[HSE] trigonal Mg-Cu compound Mg3Cu2 (space group P-3m1, No. 164), in the unit cell of Mg3Zn2: density of states within about 0.2 eV of the Fermi level = 0.438 states/eV per atom
[DFT-LDA] cubic Mn-Pd-Ga compound MnPd2Ga (space group Fm-3m, No. 225): density of states within about 0.2 eV of the Fermi level = 0.519 states/eV per atom, mean Fermi velocity = 5.883 10⁵ m/s, spin polarisation near the Fermi level = -21.91 %, largest spin moment on one atom = 3.680 μB